Formula; Space group; Theory; Heat of formation [eV per atom]
Y3Si; Pm-3m; PET-OMat-S (machine-learned potential); -0.24
ZnTeO4; No. 13; RPA@r2SCAN; -1.33